DFT results

Calculations on dissociative ionization of gaseous CoCl3 into CoCl2 + Cl⁺ + 2 e⁻ by electron impact with CCSD(T)//ωB97X-D3(BJ) (remark: not checked against measurements; a large triples correction) yield a thermodynamic threshold (T = 0 K) of 14.72 eV. With ωB97X-D3(BJ), we obtain for gaseous Nb(SiH3)F4⁻ (doublet, anion of: tetrafluoro(silyl)niobium) an internuclear separation R(Nb–Si) of 2.603 Å, a minimum center–ligand bond length r(Nb–F) of 1.891 Å, a longest center-to-ligand Nb–F distance of 1.983 Å, a minimum F-Nb-F angle of 89 degrees, a maximum bond angle θ(F-Nb-F) of 175 degrees and a F-Nb-Si bond angle (min.) of 92 degrees. Calculations on a single Sc adatom on suspended graphene containing a H-passivated divacancy, one H on each of its 4 edge atoms with rev-vdW-DF2 on r2SCAN+rVV10 geometries (remark: the same calculation in r2SCAN+rVV10 missed its lab check) yield a binding strength at the deepest site, measured from the isolated atom (positive if bound) of 2.56 eV, a relative energy of the permeation transition state (reference: isolated atom) of -1.74 eV, an energy of the most strongly bound site measured from the adatom state on the pristine sheet of -1.01 eV and an energy at the top of the pass-through path measured from the adatom state on the pristine monolayer of -0.20 eV. With r2SCAN+rVV10//rev-vdW-DF2, we obtain for the formation of Mo(OH)N* and H* from Mo(NH)(OH)* on the Mo/N-terminated β-Mo2N(001) slab (remark: this method puts whole depositions too far uphill) a Δ_rE for separately adsorbed species of 0.21 eV. Calculations on C at a substitutional site neighboring Zn at a substitutional site (C_Si–Zn_Si) in diamond cubic elemental silicon in No. 227 (charge 0, spin 1, about C3v symmetry) with DD-PBE0 on HSE06 geometries yield an integrated spin density summed over all C sites of 0.02 electrons, an integrated spin density summed over all Si sites of 1.78 electrons and an integrated spin density summed over all Zn sites of 0.20 electrons. Calculations on an O atom (bonded to 2 Ga and 1 Zn; to 2 Ga and 2 Zn without the defect; 3.82 Å from the defect) at interstitial H (charge -1; as H on metal; nearest metals Ga at 1.7 Å, Ga at 1.8 Å, Ga at 3.2 Å, Ga at 3.3 Å and Ga at 3.6 Å) in amorphous gallium-zinc oxide (2:1 Ga:Zn) with r2SCAN (remark: such values missed their lab check; a learned potential made the glass; usually not the lowest form at this charge; includes a lasting rearrangement of the glass) yield a C_Q(¹⁷O) of 5.55 MHz and a η (EFG) of 0.27. With r2SCAN+rVV10, we obtain for antiparallel BL SnS2 in the AbC AcB → AbC BaC sliding transition (at +2% biaxial strain, sites lettered from the bottom, anions in capitals) (remark: this method missed its lab check) a shear soliton width (Frenkel-Kontorova model) of 3.53 nm. Calculations on Al6Re in Cmcm with r2SCAN (remark: not checked against measurements) yield a ballistic-limit conductance per cross-sectional area, current crossing the (111) plane of 0.258 ×10¹⁵ S/m² and a ballistic conductance per area, mean over all planes of 0.262 ×10¹⁵ S/m². Calculations on the gas-phase reaction HfCpCl3 + HOSiH2OSiH2OH → Hf(OSiH2OSiH2OH)Cl3 + CpH (second reactant: a molecular model of a pair of neighbouring silanols; surface modeled: silica) with ωB97M-V//ωB97X-D3(BJ) (remark: not checked against measurements; the new group bends back onto the metal, which a surface may not allow) yield a H(products) − H(reactants) at 298 K of -36.6 kJ mol⁻¹, a free enthalpy of reaction Δ_rG at 100 °C and 1 bar of -28.9 kJ mol⁻¹, a free enthalpy of reaction Δ_rG at 200 °C and 1 bar of -26.8 kJ mol⁻¹, a free enthalpy of reaction Δ_rG at 300 °C and 1 bar of -24.6 kJ mol⁻¹ and a free enthalpy of reaction Δ_rG at 400 °C and 1 bar of -22.5 kJ mol⁻¹. Calculations on a Zn atom (neighbours O at 1.91, 1.96, 2.03 and 2.07 Å; nearest metal Ga at 2.98 Å) in amorphous In-Ga-Zn oxide (In:Ga:Zn = 2:3:1) (defect-free, quenched sample 1) with r2SCAN (remark: not checked against measurements; a learned potential made the glass) yield a Zn 1s binding energy shift without final-state effects, relative to the Zn average in the defect-free film of 0.39 eV. With HSE06, we obtain for interstitial H in 3C-SiC in F-43m (in its lowest form at each charge) (remark: not checked against measurements) a defect relaxation volume in charge state +1 at E_F = E_VBM of 1.8 Å^3, a relaxation volume (charge state +1, electron reservoir at the CBM) of 1.4 Å^3, a minimum dE_f/dε over defect orientations for biaxial tensile strain in the (001) plane, q = +1, E_F at the VBM of -48 meV/%, an upper bound over defect orientations of the formation energy change per unit tensile biaxial strain in the (001) plane, charge +1, Fermi level at VBM of -29 meV/%, a strain sensitivity of the defect formation energy under [110] uniaxial tensile stress, signed minimum over orientations (q = +1, Fermi level at VBM) of -45 meV/% and an upper limit over orientations of the formation energy vs. tensile strain slope, uniaxial stress along [110], charge +1, Fermi energy at the valence band edge of 3 meV/%. With r2SCAN+rVV10, we obtain for Ti(OMe)4 adsorbed on hydroxylated monoclinic HfO2(-111), with 2.3 terminal OH and 2.3 bridging OH per nm² (coverage 0.76 per nm², intact) (remark: not checked against measurements; counts from the monomer, though the vapour can be largely dimers; a bond of the surface opens) a binding energy to the surface (negative if bound) of -3.87 eV.